Calculated properties

LAK on r2SCAN geometries run on amorphous In-Zn-O with In:Zn = 5:1, In atom (bonded to 5 O; 3.90 Å from the defect) at an O vacancy holding two H (charge 0; as two H on metals; the missing O was bonded to 3 In; nearest metals In at 2.0 Å, In at 2.1 Å, In at 2.2 Å, In at 3.3 Å and Zn at 3.3 Å) (remark: such values missed their lab check, which had only other elements; a learned potential made the glass) finished: ¹¹⁵In C_Q = 237 MHz
PBEsol ΔSCF on r2SCAN+rVV10 geometries run on pristine monoclinic HfO2(-111), surface Hf atom (bonded to 6 O, and to N of the adsorbate; 0.9 Å below the adsorbate-free surface's top heavy atom; one of 3 alike) beside the adsorbed product of the step Ta(NMe2)5 → Ta(NMe2)4* + NMe2*, adsorption density 0.76 nm⁻² (remark: its lab check passed, but had no case like this; the product may have lower forms; less sure for a transition metal in a compound) finished: Hf 4f7/2 relative binding energy (substrate line set to zero) = -0.03 eV